DFT results

## uncovered Pt(111) substrate, one impact of a neutral 6.8 eV Xe atom, 45° off normal, 0 K slab, initial line of flight 1.34 and 1.03 Å from two Pt atoms of the top layer, depth z positive into the slab from the outermost host atom
r2SCAN molecular dynamics results
remark: one trajectory, not a mean
kinetic energy of the slab (at 1.3 fs): 0.00 eV
kinetic energy of the slab (at 24 fs): 0.00 eV
kinetic energy of the slab (at 44.4 fs): 0.00 eV
kinetic energy of the slab (at 64.8 fs): 0.00 eV
kinetic energy of the slab (at 85.5 fs): 0.01 eV
kinetic energy of the slab (at 107.4 fs): 0.10 eV

## adsorbed C2H5 on alpha-cristobalite SiO2(101), 4.9 single SiOH/nm², molecular adsorption, coverage 0.61 nm⁻²
r2SCAN+rVV10 results
deformation energy of the surface: 0.06 eV
deformation energy of the adsorbate: 0.01 eV
interaction energy of the deformed adsorbate and surface: -0.45 eV
nonlocal dispersion term of the adsorption energy: -0.15 eV

## Si52N56H16 supercell representing Si-rich amorphous SiN:H with 13 at% H, reaction Si-N + H2O → Si-OH + H-N of one molecule with one Si-N bond, at one 1.78 Å bond picked for a low transition state, with the attacked Si bonded to 3 N and 1 Si, and the leaving N to 3 Si at angles of 103° and 113° to the bond, before the molecule comes
r2SCAN+rVV10 results
remark: the glass is a bond-switching model
Bader charge of the attacked Si: 2.72 e
Bader charge of the leaving N: -2.29 e

## polar o-Hf0.5Zr0.5O2 with 6.25% of the cations replaced by Y and 1.56% of the O sites left vacant as compensation, (111) layer biaxially strained by -3%, one Hf15Zr15Y2O63 quasirandom cell, no configurational averaging
DFT (PBEsol) results
remark: not checked against measurements
mean static permittivity (at fixed strain): 24.2
static permittivity normal to the film (at fixed strain): 24.9
mean optical permittivity: 5.26
static permittivity along the long axis a (at fixed strain): 20.1
static permittivity along b (at fixed strain): 24.6
static permittivity along the polar axis c (at fixed strain): 27.9

## SiN/Ir(111)
rev-vdW-DF2 results
remark: this method missed its lab check
formation energy (against NH3(g), SiH4(g) and H2(g)): -0.46 eV

## amorphous multicomponent oxide with In, Ga and Zn cations in a mole ratio of 1:1:2, O atom (bonded to 4 Zn; 3.18 Å from the defect) at an O vacancy (charge 0; the missing O was bonded to 2 Ga and 1 Zn; nearest metals Ga at 1.6 Å, Ga at 1.6 Å, Zn at 2.4 Å, Zn at 3.2 Å and Zn at 3.6 Å)
DFT (r2SCAN) results
remark: not checked against measurements; a learned potential made the glass; with the core hole its sign may differ
initial-state O 1s binding-energy shift (relative to its element's mean in the defect-free film): 0.00 eV
initial-state O 1s binding-energy shift (relative to the same atom without the defect): 0.18 eV

## bare (0001) face of cobalt, reaction AcOH → OAc* + H* (by O-H scission; AcOH = acetic acid), slab cell with a surface area of 0.84 nm²
r2SCAN+rVV10 results
Bader charge of the reacting H atom at the transition state: 0.15 e

## V_O near the a-Al2O3/a-SiO2 interface, 1.2 Å into the amorphous Al2O3 from interface 1, total charge 0, reaction: the O vacancy + H2 → 2 H on its cations
hybrid DFT (HSE06) results
remark: one path at one site in one model; not checked against measurements
forward barrier: 0.33 eV
reverse barrier: 2.68 eV
reaction energy (final less initial state): -2.36 eV

## La on Hf's site in a stack of amorphous HfO2 between Ti3AlC(001) electrodes, in amorphous HfO2, 9.3 Å from the outermost electrode layer at interface 1, site with 7 O nearest neighbours, areal density 7.2×10¹³ cm⁻²
hybrid DFT (HSE06) results
remark: one site in one model; includes a wider rearrangement of the stack; run without spin; a hybrid's energy for a metal is a doubtful reference; not checked against measurements
formation energy at the electrode's Fermi level (against double hcp La and hcp Hf): 1.12 eV

## amorphous In-Ga-Zn oxide (In:Ga:Zn = 1:3:6), O atom (bonded to 3 Ga; 2.95 Å from the defect) at interstitial H (charge +1; as a hydroxyl; nearest metals Zn at 2.4 Å, Ga at 2.5 Å, Zn at 2.6 Å, Zn at 2.8 Å and Zn at 2.9 Å)
DFT (r2SCAN) results
remark: such values missed their lab check; a learned potential made the glass
quadrupole coupling C_Q of ¹⁷O: 5.53 MHz
field-gradient asymmetry η: 0.24

## gaseous GeClI3, name: chlorotriiodogermane
ωB97X-D3(BJ) results
Ge-Cl distance: 2.130 Å
Ge-I distance (center to ligand): 2.461 Å
Cl-Ge-I angle: 108 degrees
smallest I-Ge-I angle: 110 degrees
largest I-Ge-I angle: 111 degrees

## interstitial N at the coincidence interface of tetragonal MoSi2(110) with N-terminated WC-type TaN(0001), Γ = 1/0.71 atoms/nm², 4:9 interface supercell, twisted by 0.1°, TaN lattice strained 2.8% and 2.5%
DFT (PBEsol) results
remark: not checked against measurements; an idealized interface, with no sites tried inside the TaN
segregation energy from an interstitial site in bulk MoSi2 (negative if bound) (most stable site): -3.34 eV

## polar orthorhombic (Pca21) HfO2 with Y on 12.5% of the cation sites and compensating vacancies on 3.12% of the O sites, stress-free, one quasi-random Hf28Y4O62 cell, uniform polarization reversal with the polar and spacer layers swapping roles
DFT-LDA results
remark: not checked against measurements
switching barrier: 46.4 meV per formula unit
energy of the reversed state relative to the start, with the dopants left in place: 43.9 meV per formula unit
spontaneous polarization (half the charge switched along c): 43.3 μC/cm²

## RhSi in P213, free-standing 0.46 nm diameter [100] nanowire, 6 atoms per repeat, as Rh3Si3
DFT (r2SCAN) results
share of the bulk's bonds lost in the ideal cut (bonds of up to 2.98 Å): 56 %
share of undercoordinated atoms in the ideal cut: 100 %

## wurtzite AlN alloyed with Dy at 33.3% of the cation sites, fully relaxed, single Al32Dy16N48 SQS, single domain
r2SCAN+rVV10 results
clamped-ion piezoelectric constant e33: -0.55 C/m²
internal-strain part of the piezoelectric constant e33: 2.51 C/m²
clamped-ion elastic constant C33: 361 GPa

## InGaZnO4 quenched into the amorphous state at 3 K ps⁻¹, Ga atom (bonded to 4 O; 3.78 Å from the defect) at interstitial H (charge -1; as a hydroxyl; nearest metals Ga at 2.3 Å, Ga at 2.5 Å, In at 2.7 Å, In at 2.9 Å and Ga at 2.9 Å)
DFT (r2SCAN) results
remark: such values missed their lab check; a learned potential made the glass; it may ionize in a larger cell; metals trap two of the electrons, and in HSE06 such forms are almost never as stable as charge +1; includes a lasting rearrangement of the glass
quadrupole coupling C_Q of ⁷¹Ga: 22.6 MHz
field-gradient asymmetry η: 0.58

## amorphous In-Ga-Zn oxide (In:Ga:Zn = 3:1:2), In atom (bonded to 5 O; 3.91 Å from the defect) at an O vacancy holding one H (charge +1; as H on metal; the missing O was bonded to 4 In; nearest metals In at 2.1 Å, In at 2.3 Å, In at 2.3 Å, In at 2.5 Å and Ga at 3.5 Å)
DFT (r2SCAN) results
remark: not checked against measurements; a learned potential made the glass; without the cell's charged background, about 0.2 eV higher per unit of positive charge; with the core hole its sign may differ
initial-state In 1s binding-energy shift (relative to its element's mean in the defect-free film): 0.19 eV
initial-state In 1s binding-energy shift (relative to the same atom without the defect): 0.20 eV

## the reaction Mo(CH2CHCHCH2)2* → Mo(CH2CHCHCH2)* + CH2CHCHCH2* on Mo(110)
optB88-vdW//rev-vdW-DF2 results
remark: the same calculation in rev-vdW-DF2 missed its lab check; the barrier may be too low, as DFT didn't follow the whole path; the barrier may be far too high, as the path may not begin at the reactant's lowest pose
activation barrier from the adsorbed reactant: 1.05 eV

## homoepitaxial Al adatom on fcc Al(111), bulk-terminated surface
DFT (PBEsol) results
remark: not checked against measurements
formation energy (against the bulk): 0.98 eV

## 4H-SiC in P63mc, N on C's site next to a vacancy of C, in its lowest form at each charge
DFT (r2SCAN) results
remark: not checked against measurements
relaxation volume (charge 0): -2.5 Å³
slope of the formation energy with tensile biaxial strain in the (001) plane (charge 0): 282 meV/%
slope of the formation energy with tensile strain under uniaxial stress along [100] (charge 0, minimum over orientations): -6 meV/%
slope of the formation energy with tensile strain under uniaxial stress along [100] (charge 0, maximum over orientations): 172 meV/%

## monoclinic (P21/c) Hf0.5Zr0.5O2 with La on 6.25% of cation sites and F on 3.12% of anion sites, σ = 0, single SQS configuration, Hf15Zr15La2O62F2
HSE06 on r2SCAN+rVV10 geometries results
remark: not checked against measurements
energy relative to the polar Pca21 phase: -49.0 meV per formula unit

## bare Si(100) slab with p(2×2) dimer buckling, Cl atom (bonded to Si of the surface) of reacted ClF3 (split into Cl (on Si) and 3 × F (on Si)), adsorption density 0.85 nm⁻²
HSE06 ΔSCF on r2SCAN+rVV10 geometries results
remark: not checked against measurements; other products may be lower
core-level Cl 2p3/2 binding-energy shift (relative to Cl bonded to 3 F in gaseous ClF3): -9.23 eV

## adsorbed Si3H8 + adsorbed Cl → adsorbed SiH3SiH2SiH2 + adsorbed HCl on Si-terminated NiSi2(111)
rev-vdW-DF2 results
remark: this method missed its lab check
activation barrier from the separately adsorbed reactants: 1.45 eV

## S + Ar system (two neutral atoms in free space), ΔE = E_pair − ΣE_atom, lowest electronic state identified
scalar-relativistic Hartree-Fock results
remark: not checked against measurements
interaction energy (2.8 Å apart): 0.364 eV
interaction energy (3 Å apart): 0.194 eV
interaction energy (3.25 Å apart): 0.087 eV

## gas-phase ion-pair formation e⁻ + GeH2(thf) → GeH(thf)⁺ + H⁻ + e⁻, thf: tetrahydrofuran
r2SCAN-D4//ωB97X-D3(BJ) results
remark: not checked against measurements
thermochemical threshold energy at 0 K: 8.19 eV

## polar o-Hf0.5Zr0.5O2 with 6.25% of the cations replaced by Er and 1.56% of the O sites left vacant as compensation, biaxially strained (0%) (111) film, one Hf15Zr15Er2O63 special quasi-random supercell, monodomain state, direction 1 the long axis and direction 3 the polar axis, with P measured from fluorite
DFT (PBEsol) results
remark: not checked against measurements
elastic constant C44: 80 GPa
elastic constant C55: 77 GPa
elastic constant C66: 112 GPa

## vacant N site at the (21-30)-oriented 180° domain wall in w-AlN, kinked IDB* (one kink per 2½ cells) advancing by kink motion, +2% biaxial strain in the plane normal to the polar axis, defect charge +1, wall area per defect 82 Å²
HSE06 on r2SCAN+rVV10 geometries results
remark: not checked against measurements
barrier for the same area of wall without the defect: 0.824 eV

## CuAl2 in I4/mcm, 0.2 at.% excess Al
PBEsol + dilute-defect thermodynamics results
remark: the same calculation in r2SCAN missed its lab check on diffusion in compounds
effective activation energy at 300 °C of diffusion by the Al vacancy, formation plus migration (along c): 2.13 eV
effective activation energy at 300 °C of diffusion by the Cu vacancy, formation plus migration (along c): 1.20 eV
effective activation energy at 300 °C of diffusion by the Al antisite-vacancy pair, formation plus migration (along c): 1.21 eV
effective activation energy at 300 °C of diffusion by the divacancy, formation plus migration (along c): 2.41 eV
effective activation energy at 300 °C of diffusion by the Al interstitial, formation plus migration (along c): 2.40 eV
effective activation energy at 300 °C of diffusion by the Cu interstitial, formation plus migration (along c): 2.31 eV

## gaseous Ir(O)H⁻, doublet, anion of: hydridooxoiridium
r2SCAN-D4//ωB97X-D3(BJ) results
electronic energy of the quartet relative to the doublet: 0.53 eV

## amorphous phase of HfSiO4, reaction Hf-O + HCl → Hf-Cl + H-O of one molecule with one Hf-O bond, at one 1.99 Å bond picked for a low transition state, with the attacked Hf bonded to 5 O, and the leaving O to 1 Si and 1 Hf at an angle of 109° to the bond, before the molecule comes
r2SCAN+rVV10 results
remark: a learned potential made the glass
Bader charge of the attacked Hf: 2.59 e
Bader charge of the leaving O: -1.46 e

## bare α-Al2O3(0001), ordered monolayer of the thiol C11H25NS (R-SH → RS* + H*, R = 11-aminoundecyl, H* on a surface anion), 5.11 molecules per nm², 1 per cell
rev-vdW-DF2 results
number of gauche bonds in the tails: 0 per cell
mean number of bonds to the surface: 1 per molecule
bond length from the molecule's S to the surface's Al: 2.21 Å

## SiCl4 precursor or reactant on an unpassivated β-Si3N4(0001) surface, coverage 0.67 per nm², reacted: split into SiCl3 (on N and Si) and Cl (on Si), 1 Si-Cl bond opened
HSE06-D3//r2SCAN+rVV10 results
remark: not checked against measurements; the surface is metastable, as it has a lower form; other products may be lower
reactive adsorption energy from the gas (negative if exothermic): -3.67 eV